harmonic transition-state theory on rev-vdW-DF2 gives the reaction Al(C2H5)* + H* → Al* + C2H6* on Al/Co-terminated CoAl(110) (remark: this method missed its lab check on barriers) a log10 of the forward rate constant in s⁻¹ (200 °C, per site at unit coverages) of -7.2, a log10 of the forward rate constant in s⁻¹ (300 °C, per site at unit coverages) of -3.7, a log10 of the forward rate constant in s⁻¹ (400 °C, per site at unit coverages) of -1.3 and a log10 of the backward rate constant in s⁻¹ (300 °C, per site at unit coverages) of 3.8.

r²SCAN+rVV10 predicts that polar orthorhombic (Pca21) ZrO2 with Al on 6.25% of the cation sites and compensating vacancies on 1.56% of the O sites ((001) thin film, in-plane biaxial strain 0%, one Zr30Al2O63 quasirandom supercell, homogeneous ferroelectric switching along the Pbcm path in which O²⁻ penetrates the cation planes) has a volume per cation site (at the transition state) of 32.92 Å³ and a calculated band gap (at the transition state) of 3.75 eV.

ωB97M-V//r²SCAN+rVV10 gives the reaction Hf* + 4 F* + 3 Ga(NMe2)3(g) → Hf vacancy + HfF(NMe2)3(g) + 3 GaF(NMe2)2(g) at a top Hf atom (originally bonded to 6 F) on HfF4(100) surface (1.52 nm² surface cell) (remark: r2SCAN+rVV10 missed its lab check on which materials etch) an overall reaction energy per atom removed of 5.02 eV.

GGA-PBEsol gives rock salt Al0.83Sc0.17N with Y on 16.7% of the cation sites (stress-free, one quasi-random Al32Sc8Y8N48 cell) (remark: not checked against measurements) a lattice constant a of 4.303 Å.

r²SCAN+rVV10 gives wurtzite Al0.67Sc0.33N(0001) sandwiched between short-circuited B-terminated ZrB2(0001) electrodes (8 cation planes thick, ordered alloy with zigzag chains of the rarer cation, AlB2-type ZrB2 strained to fit the film, abrupt single-domain model, planes counted from the interface that the polarization points away from) (remark: not checked against measurements) a density of states at the Fermi level in cation plane 7 of 0.0021 per eV per cation and a density of states at the Fermi level in cation plane 8 of 0.014 per eV per cation.

r²SCAN molecular dynamics gives the recoil ejection of O from the surface of fluorinated α-Al2O3(0001), with 15.3 bridging F per nm² (single recoil event of 23.24 eV, O knocked outward at 0° to the surface normal, starting 2.07 Å below the highest atom, 4 O-Al bonds to the substrate, 1.37 nm² supercell at 0 K) a force pulling the O back (at 58.33 fs) of 0.06 eV/Å, a force pulling the O back (at 73.47 fs) of 0.12 eV/Å, a force pulling the O back (at 91.91 fs) of 0.05 eV/Å and a force pulling the O back (at 106.66 fs) of 0.08 eV/Å.

GGA-PBEsol gives a single Ru adatom on the W(110) surface alloy with 25 at.% Ga in the outermost layer (remark: not checked against measurements; the added element's arrangement is assumed) a hopping diffusion barrier in the easiest direction of 1.216 eV and a barrier for exchange with a surface atom of 0.850 eV.

optB88-vdW//rev-vdW-DF2 predicts that MoI4 adsorbed on Mo(321) (remark: the same calculation in rev-vdW-DF2 missed its lab check on binding energies; some starts fell apart, so it may be short-lived) has a harmonic free energy of adsorption at 10 Pa (200 °C) of -5.21 eV, a harmonic free energy of adsorption at 10 Pa (300 °C) of -4.92 eV and a harmonic free energy of adsorption at 10 Pa (400 °C) of -4.62 eV.

r²SCAN ΔSCF on r²SCAN+rVV10 geometries predicts that a Cl atom (in Cl3Si; bonded to Si, and to Hf of the surface; one of 2 alike) of the adsorbed product of the step O-H* + SiCl4 → O-SiCl3* + HCl on hydroxylated monoclinic HfO2(-111), with 2.3 terminal OH and 2.3 bridging OH per nm² (coverage 0.76 per nm²) (remark: not checked against measurements; the product may have lower forms) has a core-level Cl 2p3/2 binding-energy shift (relative to Cl bonded to Si in gaseous SiCl4) of -2.31 eV, an initial-state part of the Cl 2p3/2 shift (relative to Cl bonded to Si in gaseous SiCl4) of -0.80 eV and a final-state (screening) part of the Cl 2p3/2 shift (relative to Cl bonded to Si in gaseous SiCl4) of -1.51 eV.

ωB97M-V//ωB97X-D3(BJ) gives the gas-phase dissociative electron attachment e⁻ + AuMe(N2) → AuMe⁻ + N2 (remark: not checked against measurements) a thermochemical threshold energy at 0 K of 0.04 eV.

r²SCAN-D4//ωB97X-D3(BJ) gives gaseous FeCl2(CO) (name: carbonyldichloroiron) (remark: not checked against measurements) a vertical ionization energy of 9.30 eV, an adiabatic ionization energy of 9.11 eV, a vertical electron affinity of 1.79 eV, an adiabatic electron affinity of 2.79 eV and an anion vertical detachment energy of 3.10 eV.

r²SCAN+rVV10 gives a free-standing (001) slab of monoclinic (P21/c) Hf0.5Zr0.5O2 with 4 cation layers (alternating Hf and Zr planes, 2 H2O adsorbed per 27 Å² cell on each surface) (remark: this method missed its lab check) a surface energy (mean of both faces, relative to the crystal and free H2O at 0 K) of -0.05 J/m² and an energy change from the bare film (per H2O taken up, negative if favorable) of -1.610 eV.

rev-vdW-DF2 gives an extra Bi atom on the surface of free-standing pentagonal monolayer PdSe2 (remark: not checked against measurements) a formation energy when neutral (from solid Bi) of 0.86 eV.

HSE06 ΔSCF on r²SCAN+rVV10 geometries predicts that a surface O atom (bonded to H and Si, and to Al of the adsorbate; donating an H bond to O; level with the adsorbate-free surface's top heavy atom) beside intact adsorbed Al2Cl6 on SiO2(101) (α-cristobalite, single SiOH: 4.9 nm⁻²) (at a coverage of 0.61/nm²) (remark: its lab check passed, but had no case like this; partly dissociated, with a bond stretched by over 18%; at best metastable, as a reacted form is lower) has a core-level O 1s binding energy (from the vacuum level of the adsorbate-free surface, calibrated to one measured line) of 540.40 eV and a core-level O 1s binding-energy shift (relative to the substrate's own line) of 2.45 eV.

RPBE on rescaled r²SCAN geometries gives a free-standing 0.43 nm thick (100) film of Mo3Si [Pm-3n] (3 atomic layers, both faces Mo/Si-terminated) (remark: this method missed its lab check on elements' work functions) a work function of 4.50 eV.

binary-encounter-Bethe (BEB) theory on Hartree-Fock orbitals with an ωB97M-V threshold predicts that gaseous Zn(SiMe3)2 (name: bis(trimethylsilyl)zinc) (remark: not checked against measurements) has a total electron-impact ionization cross section at 50 eV of 26.8 Å², a total electron-impact ionization cross section at 70 eV of 27.8 Å², a total electron-impact ionization cross section at 100 eV of 26.7 Å², a total electron-impact ionization cross section at 200 eV of 20.8 Å², a total electron-impact ionization cross section at 500 eV of 12.2 Å² and a total electron-impact ionization cross section at 1000 eV of 7.44 Å².

ωB97M-V//ωB97X-D3(BJ) predicts that cleavage of free RhH(PF3)3⁺ into Rh(PF3)3 and H with the charge retained on the H fragment (remark: not checked against measurements) has a dissociation energy at 0 K of 8.31 eV.

LAK on r²SCAN geometries predicts that an O atom (bonded to 2 In and 1 Ga; 2.99 Å from the defect) at interstitial H (charge -1; as a hydroxyl; nearest metals Ga at 2.3 Å, Zn at 2.6 Å, Ga at 2.7 Å, Ga at 3.0 Å and In at 3.6 Å) in low-density amorphous InGaZnO4 (5.24 g/cm³) (remark: such values missed their lab check; a learned potential made the glass; metals trap two of the electrons, and in HSE06 such forms are almost never as stable as charge +1) has a quadrupole coupling C_Q of ¹⁷O of 3.91 MHz.

GGA-PBEsol predicts that carbon at the coincidence-lattice interface of rhodium (111) with the nitrogen-terminated (0001) face of WC-type TaN (A = 1.00 nm² per solute, coincidence lattice of 16:13 surface meshes, azimuthal rotation 13.9°, TaN strained by 1.5% and 1.5%) (remark: the same calculation in r2SCAN missed its lab check; an idealized interface, with no sites tried inside the TaN; the fracture surfaces are metastable) has a Rice-Wang change in the work of separation per solute atom (negative if embrittling) (solute on the TaN fracture surface) of 0.24 eV.

r²SCAN with semicore states predicts that an O atom (bonded to 2 In and 2 Zn at 1.92 to 2.13 Å) in a-In–Ga–Zn–O with cation ratio In:Ga:Zn = 4:2:3 (pristine, quenched model 2) (remark: such values missed their lab check; a learned potential made the glass) has a quadrupole coupling C_Q of ¹⁷O of -0.84 MHz.

r²SCAN predicts that Ru segregated at the Σ5 (210)[001] symmetric tilt grain boundary in fcc Rh (on the most open Rh site of the GB, 1 solute/0.81 nm²) (remark: this method missed its lab check) has a segregation energy from a substitutional site in bulk Rh (negative if bound) of 0.32 eV.

r²SCAN + Boltzmann transport with a constant relaxation time gives C9 La7 Os4 [C2/m] (crystal structure from r²SCAN, cell edges b, c, a in order of increasing length) (remark: this method missed its lab check on Hall coefficients for a constant mean free path) an ordinary weak-field Hall coefficient at 295 K (negative if electron-like) (averaged over directions) of 10.3 ×10⁻¹⁰ m³/C.

ωB97M-V/C-PCM//B3LYP-D4 predicts that the cleavage of the Sn–O bond by aqueous H2PO4⁻ in the Sn(OH)3-OSn(OH)3 cluster model of SnO2 (3 additional explicit H₂O, etchant at 1 mol L⁻¹, path starting with binding of the new group at the metal center) (remark: this method missed its lab check; the change with temperature is unreliable; the metal has fewer neighbors than in many solids, so may react far more easily than its film; the metal may hold too few waters; ωB97M-V's barriers on metals are below measured ones; forms with a further bridge, which can be much lower, were left out) has a log10 of the Eyring rate per bond in s⁻¹ (80 °C, 1 mol/L of etchant) of 7.0 and a log10 of the Eyring rate per bond in s⁻¹ (160 °C, 1 mol/L of etchant) of 8.0.

r²SCAN predicts that an In atom (bonded to 6 O at 2.05 to 2.29 Å) in amorphous In-Ga-O with In:Ga = 3:1 (pristine, quenched model 2) (remark: such values missed their lab check, which had only other elements; a learned potential made the glass) has a quadrupole coupling C_Q of ¹¹⁵In of -229 MHz and a field-gradient asymmetry η of 0.24.